| formula | symmetry | theory | formation energy [eV per atom] |
|---|---|---|---|
| NiMo6Te8 | P-1, triclinic | DFT-r2SCAN | -0.19 |